* orthorhombic Fe2RhPt [Pmmm]: DFT (r2SCAN) states at the Fermi level per eV per atom of its element (Fe 3d) 0.60, states at the Fermi level per eV per atom of its element (Rh 4d) 0.39, states at the Fermi level per eV per atom of its element (Pt 5d) 0.25
* orthorhombic V11Ir [Immm]: DFT (r2SCAN) states at the Fermi level per eV per atom of its element (V 3d) 1.08, states at the Fermi level per eV per atom of its element (Ir 5d) 0.25
* rhombohedral TaCrZn [R-3m]: DFT (r2SCAN) states at the Fermi level per eV per atom of its element (Ta 5d) 0.68, states at the Fermi level per eV per atom of its element (Cr 3d) 0.75, states at the Fermi level per eV per atom of its element (Zn 3d) 0.016
* orthorhombic Ce5ON4 [Immm]: DFT (r2SCAN) states at the Fermi level per eV per atom of its element (Ce 5d) 0.26, states at the Fermi level per eV per atom of its element (Ce 4f) 1.00, states at the Fermi level per eV per atom of its element (O 2p) 0.016, states at the Fermi level per eV per atom of its element (N 2p) 0.028
* monoclinic MnPd4Zn [C2/m]: DFT (r2SCAN) states at the Fermi level per eV per atom of its element (Mn 3d) 0.16, states at the Fermi level per eV per atom of its element (Pd 4d) 0.23, states at the Fermi level per eV per atom of its element (Zn 3d) 0.007
* hexagonal SrAuAs [P63/mmc]: DFT (r2SCAN) states at the Fermi level per eV per atom of its element (Sr 4d) 0.012, states at the Fermi level per eV per atom of its element (Au 5d) 0.016, states at the Fermi level per eV per atom of its element (As 4s) 0.004, states at the Fermi level per eV per atom of its element (As 4p) 0.049
* orthorhombic NiCu5Zn2 [Pbam]: DFT (r2SCAN) states at the Fermi level per eV per atom of its element (Ni 3d) 0.67, states at the Fermi level per eV per atom of its element (Cu 3d) 0.12, states at the Fermi level per eV per atom of its element (Zn 3d) 0.007
* tetragonal Y4ZrP5 [I4/mmm]: DFT (r2SCAN) states at the Fermi level per eV per atom of its element (Y 4d) 0.18, states at the Fermi level per eV per atom of its element (Zr 4d) 0.63, states at the Fermi level per eV per atom of its element (P 3p) 0.077
* rhombohedral Ni2Cu6Au [R-3m]: DFT (r2SCAN) states at the Fermi level per eV per atom of its element (Ni 3d) 0.83, states at the Fermi level per eV per atom of its element (Cu 3d) 0.11, states at the Fermi level per eV per atom of its element (Au 5d) 0.076
* orthorhombic La3ZnN [Pnma]: r2SCAN+rVV10 states at the Fermi level per eV per atom of its element (La 5d) 0.51, states at the Fermi level per eV per atom of its element (La 4f) 0.040, states at the Fermi level per eV per atom of its element (Zn 3d) 0.009, states at the Fermi level per eV per atom of its element (N 2p) 0.029
* monoclinic La4Ir2Cu [C2/m]: DFT (r2SCAN) states at the Fermi level per eV per atom of its element (La 5d) 0.83, states at the Fermi level per eV per atom of its element (La 4f) 0.074, states at the Fermi level per eV per atom of its element (Ir 5d) 0.18, states at the Fermi level per eV per atom of its element (Cu 3d) 0.078
* cubic CaLa3Se4 [Pm-3m]: r2SCAN+rVV10 states at the Fermi level per eV per atom of its element (Ca 3d) 0.38, states at the Fermi level per eV per atom of its element (La 5d) 0.78, states at the Fermi level per eV per atom of its element (La 4f) 0.20, states at the Fermi level per eV per atom of its element (Se 4p) 0.053
* orthorhombic Ag2Nb3TeSe6 [Amm2]: DFT (r2SCAN) states at the Fermi level per eV per atom of its element (Ag 4d) 0.033, states at the Fermi level per eV per atom of its element (Nb 4d) 1.00, states at the Fermi level per eV per atom of its element (Te 5s) 0.037, states at the Fermi level per eV per atom of its element (Te 5p) 0.21, states at the Fermi level per eV per atom of its element (Se 4p) 0.12
* monoclinic Sr2NiZn2 [C2/m]: DFT (r2SCAN) states at the Fermi level per eV per atom of its element (Sr 4d) 0.73, states at the Fermi level per eV per atom of its element (Ni 3d) 0.48, states at the Fermi level per eV per atom of its element (Zn 3d) 0.008
* orthorhombic CuCoTiS4 [Imma]: DFT (r2SCAN) states at the Fermi level per eV per atom of its element (Cu 3d) 0.027, states at the Fermi level per eV per atom of its element (Co 3d) 0.011, states at the Fermi level per eV per atom of its element (Ti 3d) 0.098, states at the Fermi level per eV per atom of its element (S 3p) 0.022
* rhombohedral CeU4O10 [R-3m]: r2SCAN+U states at the Fermi level per eV per atom of its element (Ce 5d) 0.007, states at the Fermi level per eV per atom of its element (Ce 4f) 3.67, states at the Fermi level per eV per atom of its element (U 6d) 0.015, states at the Fermi level per eV per atom of its element (U 5f) 0.55, states at the Fermi level per eV per atom of its element (O 2p) 0.048
* monoclinic La4SbAs2P [P2/m]: r2SCAN+rVV10 states at the Fermi level per eV per atom of its element (La 5d) 0.024, states at the Fermi level per eV per atom of its element (La 4f) 0.008, states at the Fermi level per eV per atom of its element (Sb 5s) 0.00, states at the Fermi level per eV per atom of its element (Sb 5p) 0.047, states at the Fermi level per eV per atom of its element (As 4s) 0.00, states at the Fermi level per eV per atom of its element (As 4p) 0.029
* tetragonal SrAu4Al8Si [I4/mmm]: DFT (r2SCAN) states at the Fermi level per eV per atom of its element (Sr 4d) 0.26, states at the Fermi level per eV per atom of its element (Au 5d) 0.040, states at the Fermi level per eV per atom of its element (Al 3p) 0.23, states at the Fermi level per eV per atom of its element (Si 3p) 0.20
* SrPdCu4 [F-43m]: DFT (r2SCAN) states at the Fermi level per eV per atom of its element (Sr 4d) 0.28, states at the Fermi level per eV per atom of its element (Pd 4d) 0.14, states at the Fermi level per eV per atom of its element (Cu 3d) 0.055
* SrAu10In [Pmmm]: DFT (r2SCAN) states at the Fermi level per eV per atom of its element (Sr 4d) 0.31, states at the Fermi level per eV per atom of its element (Au 5d) 0.10, states at the Fermi level per eV per atom of its element (In 5s) 0.14, states at the Fermi level per eV per atom of its element (In 5p) 0.79
* YMg2Ga9 [P4/mmm]: DFT (r2SCAN) states at the Fermi level per eV per atom of its element (Y 4d) 0.58, states at the Fermi level per eV per atom of its element (Ga 4s) 0.11, states at the Fermi level per eV per atom of its element (Ga 4p) 0.28
* monoclinic La2Au2Al3 [C2/m]: DFT (r2SCAN) states at the Fermi level per eV per atom of its element (La 5d) 0.85, states at the Fermi level per eV per atom of its element (La 4f) 0.097, states at the Fermi level per eV per atom of its element (Au 5d) 0.096, states at the Fermi level per eV per atom of its element (Al 3p) 0.46
* TaW [Pm-3m]: DFT (r2SCAN) states at the Fermi level per eV per atom of its element (Ta 5d) 0.53, states at the Fermi level per eV per atom of its element (W 5d) 0.81
* Ti2Nb6Pt [C2/m]: DFT (r2SCAN) states at the Fermi level per eV per atom of its element (Ti 3d) 1.44, states at the Fermi level per eV per atom of its element (Nb 4d) 0.90, states at the Fermi level per eV per atom of its element (Pt 5d) 0.23